DFT results

With ωB97M-V//ωB97X-D3(BJ), we obtain for the gas-phase proton-transfer reaction ReF₆ + HI → ReF₅I + HF (remark: this method missed its lab check on transition metals' reaction enthalpies; strong spin-orbit coupling is left out) a ΔrH(298 K) of 21.6 kJ mol⁻¹, a Gibbs free energy change for the reaction at 100 °C and 1 bar of 21.1 kJ mol⁻¹, a Gibbs free energy change for the reaction at 200 °C and 1 bar of 20.9 kJ mol⁻¹, a Gibbs free energy change for the reaction at 300 °C and 1 bar of 20.8 kJ mol⁻¹ and a Gibbs free energy change for the reaction at 400 °C and 1 bar of 20.6 kJ mol⁻¹.

Calculations on a Zn atom (bonded to 4 O; 3.41 Å from the defect) at an O vacancy holding two H (charge 0; as two H on metals; the missing O was bonded to 1 In and 3 Zn; nearest metals In at 2.0 Å, Zn at 2.1 Å, Zn at 2.1 Å, Zn at 2.3 Å and In at 3.3 Å) in amorphous In-Zn oxide (In:Zn = 1:3) with HSE06 on r²SCAN geometries (remark: such values missed their lab check; a learned potential made the glass) yield a ⁶⁷Zn quadrupolar coupling constant C_Q of 9.8 MHz.

With DFT-r2SCAN, we obtain for the hexagonal TaN (011̄2) surface (P6̄m2) (WC prototype, 16.3 Å slab, cleavage at the 0.42 Å gap between planes, asymmetric N/Ta termination, surface cell 2.94 Å by 11.69 Å after reconstruction, N at a depth of 1.99 Å from the outermost atom of the Ta-terminated side) (remark: r2SCAN probably overstates the clean faces' magnetism) a Bader effective charge Q of -1.60 e, a minimum N-Ta distance of 2.124 Å and an atomic moment μat of 0.01 Bohr magnetons.

With TASK on r²SCAN geometries, we obtain for Si₃Ge (space group P-4m2) in which N replaces 3.12% of the Ge atoms (3.8×10²⁰ cm⁻³) (ordered alloy, charge-neutral dopants repeated periodically, cell at the pristine-host r2SCAN lattice, dopant site symmetry m (Cs), spin-orbit omitted) (remark: not checked against measurements; another form is close in energy, and other methods may prefer it) a change in VBM energy due to doping, with the host atom cores as reference of -0.021 eV, a remaining spectral weight at the top of the valence band of 94 %, a N character at the top of the valence band of 0.9 % and a difference in valence band edge energy between spin channels (minority minus majority) of -0.009 eV.